Simulation summary

Formula & System & Functional & Remark & Result \\
\hline
splitting of adsorbed SiCl3I into adsorbed SiCl2I and one chlorine adatom on the silicon-terminated (210) face of HfSi (axis lengths b < c < a) & - & harmonic transition-state theory on rev-vdW-DF2 & this method missed its lab check on barriers; an adsorbate has partly split; it probably has a faster way to split; no saddle was found on the path & log10 of the forward rate constant in s⁻¹ (200 °C) 12.9; log10 of the forward rate constant in s⁻¹ (300 °C) 13.1; log10 of the forward rate constant in s⁻¹ (400 °C) 13.1 \\
H-transfer step from adsorbed CCH2OH to the Ir(111) surface, CCH2OH* → CCHOH* + H* & - & harmonic transition-state theory on optB88-vdW//rev-vdW-DF2 & the same calculation in rev-vdW-DF2 missed its lab check on barriers & log10 of the forward rate constant in s⁻¹ (200 °C) 7.1; log10 of the forward rate constant in s⁻¹ (300 °C) 8.0; log10 of the forward rate constant in s⁻¹ (400 °C) 8.6; log10 of the backward rate constant in s⁻¹ (300 °C, per site at unit coverages) 5.8 \\
formation of cyclo[C(CH2CH3)CH2CH2CHCH]* and H* from cyclo[C(CH2CH3)CH2CH2CH2CH]* on the Ru(0001) facet & - & harmonic transition-state theory on optB88-vdW//rev-vdW-DF2 & the same calculation in rev-vdW-DF2 missed its lab check on barriers & log10 of the forward rate constant in s⁻¹ (200 °C) 11.0; log10 of the forward rate constant in s⁻¹ (300 °C) 11.4; log10 of the forward rate constant in s⁻¹ (400 °C) 11.6; log10 of the backward rate constant in s⁻¹ (300 °C, per site at unit coverages) 7.0; log10 of the reaction probability per collision from the gas (300 °C) 0.0 \\
reaction Ta(N(CH3)2)2* + H* → Ta(N(CH3)2)* + HN(CH3)2* on Si-terminated TaSi2(10-12) & - & harmonic transition-state theory on r²SCAN+rVV10//rev-vdW-DF2 & the same calculation in rev-vdW-DF2 missed its lab check on barriers & log10 of the forward rate constant in s⁻¹ (200 °C, per site at unit coverages) -0.3; log10 of the forward rate constant in s⁻¹ (300 °C, per site at unit coverages) 2.2; log10 of the forward rate constant in s⁻¹ (400 °C, per site at unit coverages) 4.0; log10 of the backward rate constant in s⁻¹ (300 °C, per site at unit coverages) 5.9 \\
dissociation of adsorbed C2H4 into 2 adsorbed CH2 on the Si-terminated NbSi2(10-12) surface & - & harmonic transition-state theory on r²SCAN+rVV10//rev-vdW-DF2 & the same calculation in rev-vdW-DF2 missed its lab check on barriers & log10 of the forward rate constant in s⁻¹ (200 °C) 3.0; log10 of the forward rate constant in s⁻¹ (300 °C) 4.8; log10 of the forward rate constant in s⁻¹ (400 °C) 6.1; log10 of the backward rate constant in s⁻¹ (300 °C, per site at unit coverages) 0.5; log10 of the reaction probability per collision from the gas (300 °C) -0.9 \\
bond-breaking step HCOOH* → HCOO* + H* on chlorine-precovered molybdenum (110), 5.3 Cl nm⁻² & surface cell area 1.12 nm² & harmonic transition-state theory on RPBE//rev-vdW-DF2 & the layer rearranges into a higher form than its reference, and a lower one may exist; the barrier may be too high, as the path starts above the reactants' lowest state & log10 of the forward rate constant in s⁻¹ (200 °C) 12.5; log10 of the forward rate constant in s⁻¹ (300 °C) 12.8; log10 of the forward rate constant in s⁻¹ (400 °C) 13.0; log10 of the backward rate constant in s⁻¹ (300 °C, per site at unit coverages) 0.2 \\
the reaction H2* → 2 H* on Al/Ni-terminated NiAl(110) precovered with 8.5 Cl per nm² & 0.94 nm² cell & harmonic transition-state theory on r²SCAN+rVV10//rev-vdW-DF2 & the same calculation in rev-vdW-DF2 missed its lab check on clean surfaces' barriers & log10 of the forward rate constant in s⁻¹ (200 °C) 3.5; log10 of the forward rate constant in s⁻¹ (300 °C) 4.5; log10 of the forward rate constant in s⁻¹ (400 °C) 5.2; log10 of the backward rate constant in s⁻¹ (300 °C, per site at unit coverages) 12.2; log10 of the reaction probability per collision from the gas (300 °C, if the layer doesn't block it) -7.1 \\
the reaction CH3I* → CH3* + I* on Mo/N-terminated β-Mo2N(001) & - & harmonic transition-state theory on r²SCAN+rVV10//rev-vdW-DF2 & the same calculation in rev-vdW-DF2 missed its lab check on barriers; may include the slab's own magnetism & log10 of the forward rate constant in s⁻¹ (200 °C) 12.7; log10 of the forward rate constant in s⁻¹ (300 °C) 12.8; log10 of the forward rate constant in s⁻¹ (400 °C) 12.8; log10 of the backward rate constant in s⁻¹ (300 °C, per site at unit coverages) -6.4; log10 of the reaction probability per collision from the gas (300 °C) 0.0 \\